Simulation summary

Ba2GdSbO6 double perovskite by GGA-PBE -> shear modulus (Hill average) 72.82 GPa, Young's modulus (Hill average) 183.3 GPa, elastic constant C11 248.2 GPa, elastic constant C12 65.86 GPa, elastic constant C44 62.62 GPa, largest spin moment on one atom 6.755 μB
rhombohedral lithium bismuthate (LiBiO3) in R-3c by SevenNet-0 (machine-learned potential) -> shear modulus (Hill average) 51.39 GPa, Young's modulus (Hill average) 131.3 GPa, elastic constant C11 178.1 GPa, elastic constant C12 73.42 GPa, elastic constant C13 66.36 GPa, elastic constant C33 129.6 GPa
monoclinic Hg1 Mg5 O6 in C2/m by SevenNet-0 (machine-learned potential) -> shear modulus (Hill average) 57.21 GPa, Young's modulus (Hill average) 152.2 GPa, Poisson's ratio (Hill average) 0.331, longitudinal speed of sound in a polycrystal 6.442 km/s, transverse speed of sound in a polycrystal 3.241 km/s, elastic Debye temperature 492.2 K
Ga4Al3N7 in R3m by PET-OMat-S (machine-learned potential) -> shear modulus (Hill average) 114.1 GPa, Young's modulus (Hill average) 281.8 GPa, elastic constant C11 359.4 GPa, elastic constant C12 102.2 GPa, elastic constant C13 70.64 GPa, elastic constant C33 390.7 GPa
Cd2InVO6 in C2/m by MACE-MPA-0 (machine-learned potential) -> shear modulus (Hill average) 64.06 GPa, Young's modulus (Hill average) 169.6 GPa, Poisson's ratio (Hill average) 0.324, longitudinal speed of sound in a polycrystal 6.083 km/s, transverse speed of sound in a polycrystal 3.105 km/s, elastic Debye temperature 450.4 K
Sc3In3GaN7 in R3m by PET-OMAD-S (machine-learned potential) -> shear modulus (Hill average) 111.4 GPa, Young's modulus (Hill average) 279.5 GPa, elastic constant C11 351.7 GPa, elastic constant C12 129.2 GPa, elastic constant C13 94.21 GPa, elastic constant C33 369.4 GPa
trigonal Ga9 La2 Sc1 in P-3m1 by PET-OMAD-S (machine-learned potential) -> shear modulus (Hill average) 42.54 GPa, Young's modulus (Hill average) 105.7 GPa, elastic constant C11 126.9 GPa, elastic constant C12 50.36 GPa, elastic constant C13 35.01 GPa, elastic constant C33 122.6 GPa
hexagonal ordered InSe0.5S0.5 in P63mc by PET-MAD-S 1.6+D3(BJ) (machine-learned potential) -> shear modulus (Hill average) 16.22 GPa, Young's modulus (Hill average) 41.51 GPa, elastic constant C11 73.90 GPa, elastic constant C12 26.79 GPa, elastic constant C13 12.86 GPa, elastic constant C33 43.67 GPa
cubic Ca1 Ge1 Mg1 in F-43m by SevenNet-l3i5 (machine-learned potential) -> shear modulus (Hill average) 26.94 GPa, Young's modulus (Hill average) 68.07 GPa, elastic constant C11 88.34 GPa, elastic constant C12 27.74 GPa, elastic constant C44 24.90 GPa, Poisson's ratio (Hill average) 0.263
trigonal ordered AlAs0.5Sb0.5 in P3m1 by PET-MAD-S 1.6 (machine-learned potential) -> shear modulus (Hill average) 32.12 GPa, Young's modulus (Hill average) 81.48 GPa, elastic constant C11 103.3 GPa, elastic constant C12 39.84 GPa, elastic constant C13 28.70 GPa, elastic constant C33 127.0 GPa
NiAgSe2S2 in P2/m by PET-OMat-S (machine-learned potential) -> shear modulus (Hill average) 15.07 GPa, Young's modulus (Hill average) 42.26 GPa
hexagonal ordered Si0.5Sn0.5 in P63mc by GFN1-xTB (tight binding) -> shear modulus (Hill average) 22.20 GPa, Young's modulus (Hill average) 59.65 GPa, energy relative to the P3m1 structure 103.3 meV/atom, Poisson's ratio (Hill average) 0.343, Vickers hardness (empirical estimate) 3.353 GPa, longitudinal speed of sound in a polycrystal 4.582 km/s
trigonal Al1 As1 B1 Sb1 in P3m1 by PET-MAD-S 1.6 (machine-learned potential) -> shear modulus (Hill average) 52.36 GPa, Young's modulus (Hill average) 128.2 GPa, elastic constant C11 154.5 GPa, elastic constant C12 43.17 GPa, elastic constant C13 26.06 GPa, elastic constant C33 199.6 GPa
Ga2Al2BP5 in R3m by GFN1-xTB (tight binding) -> shear modulus (Hill average) 38.70 GPa, Young's modulus (Hill average) 100.1 GPa, elastic constant C11 130.7 GPa, elastic constant C12 61.59 GPa, elastic constant C13 44.34 GPa, elastic constant C33 165.1 GPa
monoclinic Lu1 O7 Sc1 Ti2 in C2/c by SevenNet-l3i5 (machine-learned potential) -> shear modulus (Hill average) 44.13 GPa, Young's modulus (Hill average) 119.1 GPa, highest zone-centre vibration of the computed cell 858.1 cm⁻¹, energy relative to the C2 order 2.880 meV/atom, Poisson's ratio (Hill average) 0.350, longitudinal speed of sound in a polycrystal 6.413 km/s
monoclinic Al1 N7 Sc6 in C2/m by GGA-PBEsol -> shear modulus (Hill average) 161.6 GPa, Young's modulus (Hill average) 388.0 GPa
cubic cadmium sulfide (CdS) in F-43m, on the lattice of CdSe by RPBE -> shear modulus (Hill average) 15.68 GPa, Young's modulus (Hill average) 37.53 GPa, elastic constant C44 19.47 GPa, transverse speed of sound in a polycrystal 2.035 km/s, elastic Debye temperature 211.3 K [observed: unstrained CdS (P63mc): Young's modulus 45 GPa, transverse speed of sound 1.76 km/s, Debye temperature 215 K (from elastic constants, low-temperature limit, T = 0); unstrained CdS (hexagonal, P63mc): shear modulus 15 GPa (293 K, polycrystal average from single-crystal data)]
trigonal As2 Hg1 O6 in P-31m by vdW-DF -> shear modulus (Hill average) 39.73 GPa, Young's modulus (Hill average) 106.2 GPa, elastic constant C11 235.4 GPa, elastic constant C12 107.6 GPa, elastic constant C13 57.22 GPa
tetragonal Cu1 P1 Te2 in P-4m2 by SevenNet-0 (machine-learned potential) -> shear modulus (Hill average) 5.91 GPa, Young's modulus (Hill average) 16.87 GPa, elastic constant C11 87.52 GPa, elastic constant C12 71.52 GPa, elastic constant C13 40.69 GPa, elastic constant C33 28.05 GPa
trigonal ordered WSe0.5Te1.5 in P3m1 by PBE+D3(BJ) -> shear modulus (Hill average) 43.15 GPa, Young's modulus (Hill average) 101.2 GPa, elastic constant C11 157.6 GPa, elastic constant C12 25.94 GPa, elastic constant C13 15.14 GPa
orthorhombic Co1 Fe2 Pt1 in Pmm2 by PET-OMat-S (machine-learned potential) -> shear modulus (Hill average) 68.90 GPa, Young's modulus (Hill average) 177.1 GPa, Poisson's ratio (Hill average) 0.285, longitudinal speed of sound in a polycrystal 4.377 km/s, transverse speed of sound in a polycrystal 2.398 km/s, elastic Debye temperature 341.5 K
trigonal ordered Sn0.5Ge0.5 in P3m1 by GGA-PBEsol -> shear modulus (Hill average) 24.18 GPa, Young's modulus (Hill average) 62.50 GPa, elastic constant C11 80.04 GPa, elastic constant C12 36.48 GPa, elastic constant C13 29.60 GPa, elastic constant C33 101.2 GPa
tetragonal strontium zirconate (SrZrO3) in P4/mbm by MACE-MPA-0 (machine-learned potential) -> shear modulus (Hill average) 87.06 GPa, Young's modulus (Hill average) 217.7 GPa, energy relative to the Pnma structure 19.96 meV/atom, Poisson's ratio (Hill average) 0.250, longitudinal speed of sound in a polycrystal 7.074 km/s, transverse speed of sound in a polycrystal 4.085 km/s [observed: SrZrO3 (Pnma): Poisson's ratio 0.25; SrZrO3 (perovskite, Pnma): Young's modulus 170 GPa]
rhombohedral As1 Li2 Nb1 O6 in R3 by SevenNet-l3i5 (machine-learned potential) -> shear modulus (Hill average) 33.83 GPa, Young's modulus (Hill average) 88.91 GPa, elastic constant C11 206.3 GPa, elastic constant C12 97.53 GPa, elastic constant C13 20.77 GPa, elastic constant C33 102.9 GPa
cubic ordered AlP0.5As0.5 in F-43m by GFN1-xTB (tight binding) -> shear modulus (Hill average) 33.35 GPa, Young's modulus (Hill average) 86.15 GPa, highest zone-centre vibration of the computed cell 388.4 cm⁻¹, energy relative to the R3m order 0.215 meV/atom
HfMoCN in P3m1 by MACE-MPA-0 (machine-learned potential) -> shear modulus (Hill average) 112.1 GPa, Young's modulus (Hill average) 292.5 GPa, elastic constant C11 398.1 GPa, elastic constant C12 149.9 GPa, elastic constant C13 158.1 GPa, elastic constant C33 531.6 GPa
orthorhombic Al2 As2 Bi1 In2 Sb1 in Pmm2 by PET-OMAD-S (machine-learned potential) -> shear modulus (Hill average) 21.99 GPa, Young's modulus (Hill average) 57.46 GPa
Cu3Au-type NiPt3 by PET-OMat-S (machine-learned potential) (remark: not the ground state) -> shear modulus (Hill average) 74.65 GPa, Young's modulus (Hill average) 201.5 GPa, elastic constant C11 295.3 GPa, elastic constant C12 187.8 GPa, elastic constant C44 93.00 GPa
GeSb2S4 in R-3m by SevenNet-l3i5 (machine-learned potential) -> shear modulus (Hill average) 10.77 GPa, Young's modulus (Hill average) 28.58 GPa, elastic constant C11 83.49 GPa, elastic constant C12 40.70 GPa, elastic constant C13 8.90 GPa, elastic constant C33 23.85 GPa
tetragonal In1 Pb1 Se2 in P4/mmm by MACE-MPA-0 (machine-learned potential) -> shear modulus (Hill average) 18.16 GPa, Young's modulus (Hill average) 48.22 GPa, elastic constant C11 69.58 GPa, elastic constant C12 43.66 GPa, elastic constant C13 25.42 GPa, elastic constant C33 90.36 GPa
rhombohedral Co1 Cu3 in R-3m by PET-OMat-S (machine-learned potential) -> shear modulus (Hill average) 58.77 GPa, Young's modulus (Hill average) 156.3 GPa, elastic constant C11 261.8 GPa, elastic constant C12 119.2 GPa, elastic constant C13 87.98 GPa, elastic constant C33 265.0 GPa
Ba3SiO in Pm-3m by SevenNet-0 (machine-learned potential) -> shear modulus (Hill average) 15.21 GPa, Young's modulus (Hill average) 40.61 GPa, elastic constant C11 66.13 GPa, elastic constant C12 28.63 GPa, elastic constant C44 13.21 GPa, Poisson's ratio (Hill average) 0.335